Calculated properties

With RPBE on r²SCAN geometries, we obtain for a manganese-for-ruthenium substitution (Mn_Ru) in RuSi (space group Pm-3m) (chemical-potential range limited by precipitation of the pure elements or by vacancies forming spontaneously, without other compounds as competing phases) (remark: not checked against measurements) a solution energy of Mn under Ru-rich conditions, relative to bulk Mn of -0.27 eV and a solution energy of Mn under Si-rich conditions, relative to bulk Mn of -0.74 eV. Calculations on an extra Na atom in amorphous Mo2C (relaxed from the largest voids, mean over sites) with r²SCAN (remark: not checked against measurements; a learned potential made the glass) yield a solution energy referenced to bulk Na of 2.77 eV. With RPBE on r²SCAN geometries, we obtain for interstitial Al in Ta4N3 (space group I4/mmm) (vacancy-ordered rock-salt structure) (remark: not checked against measurements) a solution energy of Al relative to bulk Al of 5.65 eV. Calculations on a nitrogen interstitial defect (N_i) in VSi2 (space group P6_222) (most favorable position, N surrounded by 2 Si and 3 V atoms, with respect to N in gaseous N2) with r²SCAN+rVV10 on rescaled r²SCAN geometries (remark: not checked against measurements) yield a heat of solution without zero-point correction of 1.65 eV and a solution energy with zero-point vibrational energy (ZPVE) evaluated at the r2SCAN level of 1.70 eV. Calculations on a vanadium-for-titanium substitution in Ti3SiC2 (space group P6_3/mmc) (energetically preferred site among the inequivalent ones) with optB86b-vdW on r²SCAN geometries (remark: not checked against measurements) yield a V impurity formation energy, referenced to bulk V and bulk Ti of 0.64 eV. With RPBE on r²SCAN geometries, we obtain for a zinc-for-aluminum substitution (Zn_Al) in AuAl2 (space group Fm-3m) (remark: not checked against measurements) a Zn impurity formation energy, referenced to bulk Zn and bulk Al of 0.35 eV. Calculations on the V_Zr–He complex in ZrN (space group Fm-3m) (He adjacent to 6 N, incl. Zr vacancy formation, μ_He from He(g), μ_Zr from pure Zr) with r²SCAN+rVV10 on rescaled r²SCAN geometries (remark: not checked against measurements) yield a heat of solution without zero-point correction of 3.34 eV and a solution energy with zero-point vibrational energy (ZPVE) evaluated at the r2SCAN level of 3.42 eV. With optB86b-vdW on r²SCAN geometries, we obtain for Zr on Ni's site in Ni2Si (space group Pnma) (the lowest of the inequivalent sites, rich limits set by the pure elements or spontaneous vacancies, ignoring other compounds) (remark: not checked against measurements) a solution energy of Zr under Ni-rich conditions, relative to bulk Zr of 0.82 eV and a solution energy of Zr under Si-rich conditions, relative to bulk Zr of 0.01 eV. With DD-PBE0 on r²SCAN geometries, we obtain for an extra Rh atom in amorphous SiO2 with one OH group per six Si (q = -1 e, Fermi level in mid-gap, arithmetic mean over the global-minimum sites of the cells) (remark: not checked against measurements; the glass is a bond-switching model; the glass settled further in some cells) an insertion energy relative to an isolated Rh atom of 1.50 eV. Calculations on a substitutional cobalt dopant (Co_Ag) in Ag (space group Fm-3m) with optB86b-vdW on r²SCAN geometries (remark: not checked against measurements) yield a solution energy of Co relative to bulk Co of 1.49 eV. With optB86b-vdW on r²SCAN geometries, we obtain for Sn on N's site in V2N (space group P-31m) (the lowest of the inequivalent sites) (remark: not checked against measurements) a defect formation energy of dissolved Sn, chemical potentials set by bulk Sn and N2 of 9.12 eV. Calculations on an Au atom inserted into amorphous InGaZnO4 (q = +2 e, Fermi level in mid-gap, arithmetic mean over the global-minimum sites of the cells) with HSE06 on r²SCAN geometries (remark: not checked against measurements; a learned potential made the glass; charge or spin leaves the guest in some cells; an electronic state is unsure) yield an insertion energy relative to an isolated Au atom of -1.82 eV. Calculations on a ruthenium-for-niobium substitution (Ru_Nb) in NbSi2 (space group P6_222) (chemical-potential range limited by precipitation of the pure elements or by vacancies forming spontaneously, without other compounds as competing phases) with PBEsol on r²SCAN geometries (remark: not checked against measurements) yield a solution energy of Ru under Nb-rich conditions, relative to bulk Ru of 0.77 eV and a solution energy of Ru under Si-rich conditions, relative to bulk Ru of -1.20 eV. Calculations on a ruthenium-for-zirconium substitution (Ru_Zr) in ZrSi2 (space group Cmcm) (chemical-potential range limited by precipitation of the pure elements or by vacancies forming spontaneously, without other compounds as competing phases) with optB86b-vdW on r²SCAN geometries (remark: not checked against measurements) yield a solution energy of Ru under Zr-rich conditions, relative to bulk Ru of 2.68 eV and a solution energy of Ru under Si-rich conditions, relative to bulk Ru of 0.67 eV. With r²SCAN, we obtain for a lithium-for-osmium substitution (Li_Os) in OsAl (space group Pm-3m) (chemical-potential range limited by precipitation of the pure elements or by vacancies forming spontaneously, without other compounds as competing phases) (remark: not checked against measurements) a solution energy of Li under Os-rich conditions, relative to bulk Li of 0.39 eV and a solution energy of Li under Al-rich conditions, relative to bulk Li of -0.50 eV. Calculations on a niobium-for-molybdenum substitution (Nb_Mo) in Mo2C (space group Pbcn) with optB86b-vdW on r²SCAN geometries (remark: not checked against measurements) yield a Nb impurity formation energy, referenced to bulk Nb and bulk Mo of -0.69 eV. With PBEsol on r²SCAN geometries, we obtain for a bismuth-for-nitrogen substitution (Bi_N) in Ta2N (space group P-31m) (most stable of the symmetry-inequivalent sites, chemical-potential limits from the pure elements or the onset of spontaneous vacancies, other compounds neglected) (remark: not checked against measurements) a solution energy of Bi under Ta-rich conditions, relative to bulk Bi of 9.03 eV and a solution energy of Bi under N-rich conditions, relative to bulk Bi of 12.20 eV. Calculations on Ir on Si's site in RhSi (space group Pnma) with RPBE on r²SCAN geometries (remark: not checked against measurements; may not be converged with the cell's size) yield an Ir impurity formation energy, referenced to bulk Ir and bulk Si of 3.47 eV. Calculations on a silver atom occupying a nitrogen lattice site in VN (space group No. 187) with r²SCAN (remark: not checked against measurements) yield a defect formation energy of dissolved Ag, chemical potentials set by bulk Ag and N2 of 12.16 eV. With PBEsol on r²SCAN geometries, we obtain for Zr on Mo's site in MoP (space group P-6m2) (rich limits set by the pure elements or spontaneous vacancies, ignoring other compounds) (remark: not checked against measurements) a solution energy of Zr under Mo-rich conditions, relative to bulk Zr of -0.66 eV and a solution energy of Zr under P-rich conditions, relative to bulk Zr of -2.18 eV. Calculations on Be on Ta's site in Ta2AlC (space group P63/mmc) with RPBE on r²SCAN geometries (remark: not checked against measurements) yield a Be impurity formation energy, referenced to bulk Be and bulk Ta of 2.19 eV. With r²SCAN, we obtain for an oxygen interstitial defect (O_i) in TaB2 (space group P6/mmm) (most stable position, O coordination: 2 B, O source: O2(g)) (remark: not checked against measurements; the real crystal is probably full of vacancies, unlike this ideal one) a heat of solution without zero-point correction of 1.50 eV and a ZPE-corrected solution energy of 1.58 eV. Calculations on Be on Ta's site in TaN (space group P-62m) (the lowest of the inequivalent sites, rich limits set by the pure elements or spontaneous vacancies, ignoring other compounds) with r²SCAN (remark: not checked against measurements; may not be converged with the cell's size) yield a solution energy of Be under Ta-rich conditions, relative to bulk Be of 2.15 eV and a solution energy of Be under N-rich conditions, relative to bulk Be of -0.55 eV. With r²SCAN+rVV10, we obtain for one N2 molecule in amorphous WO3 (at one cell's lowest site, centred 2.98 Å from the nearest atom of the undisturbed glass, closest contact N to O 2.84 Å) (remark: not checked against measurements; a learned potential made the glass; its cells are open ones, with large voids) a ΔE_sol (free gas → dissolved state, negative if exothermic) of -0.33 eV and a zero-point energy correction to the solution energy of 0.03 eV.